## the gas-phase dissociative ionization e⁻ + LaH(NEtMe)2 → LaH(NEtMe) + NEtMe⁺ (rearranged) + 2 e⁻
r2SCAN-D4//ωB97X-D3(BJ) results
remark: not checked against measurements
thermochemical threshold energy at 0 K: 8.65 eV

## gas-phase dissociative ionization e⁻ + SbMe2(NEtMe) → SbMe(NEtMe) + CH3⁺ + 2 e⁻
ωB97M-V//ωB97X-D3(BJ) results
remark: not checked against measurements
thermochemical threshold energy at 0 K: 12.19 eV

## gas-phase dissociative ionization e⁻ + Ti(NHtBu)(OMe)3 → Ti(OMe)3⁺ + NHtBu + 2 e⁻
PBE0-D3(BJ)//ωB97X-D3(BJ) results
remark: not checked against measurements
thermochemical threshold energy at 0 K: 9.80 eV

## the gas-phase dissociative ionization e⁻ + NbCl4(NHtBu) → NbCl4⁺ + NHtBu + 2 e⁻
ωB97M-V//ωB97X-D3(BJ) results
remark: not checked against measurements
thermochemical threshold energy at 0 K: 10.48 eV

## the gas-phase ion-pair formation e⁻ + Sn(NMe2)2 → Sn(NMe2)⁻ + NMe2⁺ (rearranged) + e⁻
PBE0-D3(BJ)//ωB97X-D3(BJ) results
remark: not checked against measurements
thermochemical threshold energy at 0 K: 7.59 eV

## gas-phase dissociative electron attachment e⁻ + Ni(OH)(iPr-amd) → Ni(OH) + iPr-amd⁻, iPr-amd: N,N'-diisopropylacetamidinato
r2SCAN-D4//ωB97X-D3(BJ) results
remark: not checked against measurements
thermochemical threshold energy at 0 K: 2.09 eV

## gas-phase ion-pair formation e⁻ + Ti(vinyl)(NMe2)3 → Ti(NMe2)3⁺ + C2H3⁻ + e⁻
ωB97M-V//ωB97X-D3(BJ) results
remark: not checked against measurements
thermochemical threshold energy at 0 K: 8.14 eV

## gas-phase dissociative electron attachment e⁻ + InCp3 → InCp2 + Cp⁻
B2GP-PLYP-D3(BJ)//ωB97X-D3(BJ) results
remark: not checked against measurements
thermochemical threshold energy at 0 K: 0.38 eV

## reaction Fe(CO)3(OH2)(g) + e⁻ → Fe(CO)2(OH2)(g) + CO⁺(g) + 2e⁻
CCSD(T)//ωB97X-D3(BJ) results
remark: not checked against measurements; some of this molecule's thresholds have a large triples correction; spin-contaminated
thermochemical threshold energy at 0 K: 15.62 eV

## the gas-phase dissociative electron attachment e⁻ + Sb(SiMe3)Cl2 → SbCl2⁻ + SiMe3
r2SCAN-D4//ωB97X-D3(BJ) results
remark: not checked against measurements; a ground state's spin is unsure
thermochemical threshold energy at 0 K: 0.64 eV

## gas-phase dissociative ionization e⁻ + GeCl3(hfac) → GeCl2(hfac) + Cl⁺ + 2 e⁻, hfac: hexafluoroacetylacetonato
PBE0-D3(BJ)//ωB97X-D3(BJ) results
remark: not checked against measurements
thermochemical threshold energy at 0 K: 15.77 eV

## gas-phase ion-pair formation e⁻ + S(NHMe)(NEtMe) → S(NHMe)⁻ + NEtMe⁺ (rearranged) + e⁻
CCSD(T)//ωB97X-D3(BJ) results
remark: not checked against measurements
thermochemical threshold energy at 0 K: 6.23 eV

## the gas-phase ion-pair formation e⁻ + Y(NH2)(NEtMe)2 → Y(NEtMe)2⁺ (rearranged) + NH2⁻ + e⁻
B2GP-PLYP-D3(BJ)//ωB97X-D3(BJ) results
remark: not checked against measurements
thermochemical threshold energy at 0 K: 8.31 eV

## gas-phase ion-pair formation e⁻ + SbH2(OSiMe3) → SbH2⁻ + OSiMe3⁺ (rearranged) + e⁻
r2SCAN-D4//ωB97X-D3(BJ) results
remark: not checked against measurements
thermochemical threshold energy at 0 K: 8.06 eV

## dissociative (e,2e) reaction of gas-phase MoO2Cl2(AsH3) leading to neutral MoOCl2(AsH3) and the O⁺ ion
CCSD(T)//ωB97X-D3(BJ) results
remark: not checked against measurements; a large triples correction; a ground state's spin is unsure
thermochemical threshold energy at 0 K: 19.20 eV

## gas-phase dissociative ionization e⁻ + VCpF → VCp + F⁺ + 2 e⁻
r2SCAN-D4//ωB97X-D3(BJ) results
remark: not checked against measurements
thermochemical threshold energy at 0 K: 24.22 eV